Calculated properties

| Crystal | Symmetry | System | Theory | Remark | Result |
|---|---|---|---|---|---|
| wurtzite Al0.83Sc0.17N with Lu on 16.7% of the cation sites | - | stress-free, one quasi-random Al32Sc8Lu8N48 cell, uniform polarization reversal through the layered hexagonal structure | r2SCAN | not checked against measurements | switching barrier 136.5 meV per formula unit; energy of the reversed state relative to the start, with the dopants left in place -6.9 meV per formula unit; spontaneous polarization (half the charge switched along c) 109.9 μC/cm² |
| amorphous InGaZnO<sub>4</sub> with a low mass density of 5.53 g cm⁻³ | - | In atom (bonded to 5 O; to 6 O without the defect; 2.12 Å from the defect) at an O vacancy (charge +2; the missing O was bonded to 2 In and 1 Ga; nearest metals In at 2.1 Å, In at 2.5 Å, Ga at 2.6 Å, Ga at 3.2 Å and Zn at 3.6 Å) | r2SCAN | such values missed their lab check, which had only other elements; a learned potential made the glass; includes a lasting rearrangement of the glass; the sign means little, as η is near 1 | quadrupole coupling C_Q of ¹¹⁵In 244 MHz; field-gradient asymmetry η 0.99 |
| gas-phase dissociation SiF3(OtBu)⁺ → SiF2(OtBu)⁺ + F | - | - | ωB97M-V//ωB97X-D3(BJ) | not checked against measurements | dissociation energy at 0 K 4.27 eV |
| CH<sub>3</sub>C(NH)NH<sub>2</sub> on the Al/Co-terminated (110) surface of CoAl | - | - | rev-vdW-DF2 | - | zero-point energy change on adsorption 0.07 eV; net Bader charge on the adsorbate -0.65 e; work function change on adsorption (one adsorbate per 0.91 nm²) -1.27 eV; highest harmonic wavenumber of the adsorbate 3365 cm-1 |
| pristine Mo(110) | - | reaction [C4H7O]* + Mo(PhEt)2 → [C4H7O]Mo(PhEt)* + PhEt (Mo(PhEt)2 = bis(ethylbenzene)molybdenum) at a full inhibitor layer of butanal (bound by butanal → C4H7O* + ½ H2; 5.9 per nm²), 1.54 nm² cell | optB88-vdW//r2SCAN+rVV10 | not checked against measurements; a higher saddle may lie on the way; from a constrained structure, not a true saddle; the true top may be higher | transition-state energy (relative to the separated reactants) 2.33 eV; activation barrier (from the adsorbed state) 3.21 eV |
| ionizing electron–AsO(OH) collision producing AsO + OH⁺ + 2e in the gas phase | - | - | B2GP-PLYP-D3(BJ)//ωB97X-D3(BJ) | not checked against measurements | thermochemical threshold energy at 0 K 16.81 eV |
| wurtzite ZnO | - | Sn substitutional on Zn, charge +1, spin 1/2, about C3v symmetry, nucleus: O with 4 Zn at 1.95 to 1.97 Å, 4.99 Å from the atom with the most spin, mean of 3 alike | DD-PBE0 on HSE06 geometries | probably depends on the cell's size | isotropic ¹⁷O hyperfine coupling a -12.3 MHz; axial ¹⁷O hyperfine coupling b (A∥ = a + 2b) -0.55 MHz; quadrupole coupling eQVzz/h of ¹⁷O -0.20 MHz; net spin on the atom (in its Voronoi cell) 0.006 electrons |
| C adatoms on the Ni-terminated (100) surface of δ-Ni<sub>2</sub>Si (axes b < a < c) | - | 1.05 nm² cell | rev-vdW-DF2 | the surface itself rearranges; may be far too high, as forms that rebuild the surface were set aside | work function (7.6 per nm²) 5.07 eV; mean Bader charge per adsorbate (7.6 per nm²) -1.29 e |
| AlH(N(CH<sub>3</sub>)<sub>3</sub>)* → AlH* + N(CH<sub>3</sub>)<sub>3</sub>* on the Pt(111) surface | - | - | harmonic transition-state theory on r2SCAN+rVV10//rev-vdW-DF2 | the same calculation in rev-vdW-DF2 missed its lab check on barriers; a pose with a barely broken bond is lower | log10 of the forward rate constant in s⁻¹ (200 °C) 5.1; log10 of the forward rate constant in s⁻¹ (300 °C) 6.5; log10 of the forward rate constant in s⁻¹ (400 °C) 7.5 |
| (2×2) oxygen-covered Ru(0001) surface (¼ ML in threefold hcp sites) | - | reaction Ru(tmm)(CO)3 → Ru(tmm)(CO)2* + CO* (Ru(tmm)(CO)3 = tricarbonyl(trimethylenemethane)ruthenium), 1.01 nm² cell | rev-vdW-DF2//r2SCAN+rVV10 | r2SCAN+rVV10 missed its lab check on barriers | activation barrier (from the adsorbed state) 0.42 eV; transition-state energy (relative to the separated reactants) -2.37 eV |
| reaction Si2H6* → 2 SiH3* on Si-terminated tetragonal MoSi2(112) precovered with 16.9 Si per nm² | - | 1.24 nm² cell | rev-vdW-DF2 | not checked against measurements; the surface itself rearranges; the layer rearranges into a lower form than its reference; the layer has a lower arrangement that the search missed | reaction energy (each species adsorbed separately) -1.45 eV |
| gas-phase protolysis Rh(Me-amd)(CO)2 + HCOOH → Rh(HCOO)(CO)2 + HMe-amd | - | HMe-amd: N,N'-dimethylacetamidine, Me-amd: N,N'-dimethylacetamidinate | ωB97X-D3(BJ) | - | activation entropy at 298 K and 1 bar (from separated reactants, singlet path) -193.2 J/(mol K); zero-point contribution to the activation enthalpy (from separated reactants, singlet path) 2.4 kJ/mol |
| amorphous In-Ga-Zn oxide (In:Ga:Zn = 1:1:4) | - | Zn atom (bonded to 4 O; 3.78 Å from the defect) at an O vacancy (charge +2; the missing O was bonded to 1 Ga and 3 Zn; nearest metals Zn at 2.2 Å, Zn at 2.4 Å, Ga at 2.4 Å, Zn at 2.6 Å and Ga at 3.1 Å) | HSE06 on r2SCAN geometries | such values missed their lab check; a learned potential made the glass | quadrupole coupling C_Q of ⁶⁷Zn -5.8 MHz |
| NbSi<sub>2</sub> | P6<sub>2</sub>22 | O atoms randomly occupying interstitial sites, 5.8 per 100 lattice sites, atoms at rest, averaged over directions | PBEsol + Kubo-Greenwood | not checked against measurements | residual resistivity 199 μΩ cm; residual resistivity per defect concentration 34 μΩ cm per % of sites |
| 4H-SiC | P63mc | Cu on C's site, on the 2a site with 4 Si neighbours at a mean 1.89 Å | HSE06 | - | distance from the Cu atom to its nearest neighbour, Si (charge 0) 2.13 Å; displacement of the Cu atom from the lattice site (charge 0) 0.02 Å; distance from the Cu atom to its nearest neighbour, Si (charge -1) 2.07 Å; displacement of the Cu atom from the lattice site (charge -1) 0.29 Å; distance from the Cu atom to its nearest neighbour, Si (charge -2) 2.06 Å; displacement of the Cu atom from the lattice site (charge -2) 0.06 Å |
| B2 CuBe | - | - | TASK | not checked against measurements | ballistic conductance per area (across the (001) plane) 1.14 ×10¹⁵ S/m²; ballistic conductance per area (across the (110) plane) 1.16 ×10¹⁵ S/m²; ballistic conductance per area (across the (111) plane) 1.23 ×10¹⁵ S/m²; ballistic conductance per area (mean over all planes) 1.18 ×10¹⁵ S/m² |
| the gas-phase reaction SnH3Cl → SnH2Cl + H | - | - | ωB97M-V//PBE0-D3(BJ) | - | bond dissociation enthalpy at 298 K 310.4 kJ/mol; Gibbs energy of reaction at 298 K and 1 bar 273 kJ/mol; Gibbs energy of reaction at 500 K and 1 bar 247 kJ/mol; Gibbs energy of reaction at 700 K and 1 bar 221 kJ/mol |
| dipolar dissociation (DD) channel e⁻ + PtOF → O⁻ + [PtF]⁺ + e⁻ (gas phase) | - | - | PBE0-D3(BJ)//ωB97X-D3(BJ) | not checked against measurements; a ground state's spin is unsure | thermochemical threshold energy at 0 K 12.87 eV |
| gas-phase EI fragmentation pathway AlH<sub>3</sub> + e⁻ → AlH<sub>2</sub> + H⁺ + 2e⁻ | - | - | B2GP-PLYP-D3(BJ)//ωB97X-D3(BJ) | not checked against measurements | thermochemical threshold energy at 0 K 17.09 eV |
| atomic H on I-precovered Rh(111) (4.0 I/nm²) | - | 1.01 nm² cell | r2SCAN+rVV10//rev-vdW-DF2 | the same calculation in rev-vdW-DF2 missed its lab check on clean surfaces; the slab's lower magnetic state isn't used | formation energy (against H2(g)) -0.47 eV; change in adsorption energy from the clean surface (positive if weaker) 0.16 eV |
| interstitial O in amorphous In-Zn-O with an In/Zn atomic ratio of 1/3 | - | Fermi level at the conduction band minimum, against ½O2 | r2SCAN | a learned potential made the glass; not checked against measurements, and a related check on crystals missed | standard deviation over sites of the formation energy (charge 0) 0.12 eV; standard deviation over sites of the formation energy (charge -2) 0.26 eV |
| amorphous In-Ga-Zn-O (In:Ga:Zn = 2:1:1) | - | In atom (bonded to 5 O; 2.56 Å from the defect) at interstitial H (charge -1; as a hydroxyl; nearest metals In at 2.5 Å, Zn at 2.5 Å, In at 2.6 Å, In at 2.6 Å and Zn at 2.7 Å) | LAK on r2SCAN geometries | such values missed their lab check, which had only other elements; a learned potential made the glass; metals trap two of the electrons, and in HSE06 such forms are almost never as stable as charge +1 | quadrupole coupling C_Q of ¹¹⁵In -111 MHz |
| gaseous ReOF2 | - | name: difluorooxorhenium | binary-encounter-Bethe (BEB) theory on Hartree-Fock orbitals with an ωB97M-V threshold | not checked against measurements; Hartree-Fock's electronic state may differ from DFT's | peak total electron-impact ionization cross section 7.12 Å²; electron energy at the peak of the ionization cross section 104 eV |
| amorphous In-Ga-Zn-O (In:Ga:Zn = 3:1:1) | - | O atom (bonded to 1 In, 1 Ga and 1 Zn; 3.27 Å from the defect) at interstitial H (charge -1; as a hydroxyl; nearest metals Ga at 2.4 Å, Zn at 2.7 Å, Ga at 2.8 Å, Zn at 2.8 Å and Zn at 3.0 Å) | HSE06 on r2SCAN geometries | such values missed their lab check; a learned potential made the glass; it may ionize in a larger cell; metals trap two of the electrons, and in HSE06 such forms are almost never as stable as charge +1; includes a lasting rearrangement of the glass | quadrupole coupling C_Q of ¹⁷O 5.73 MHz |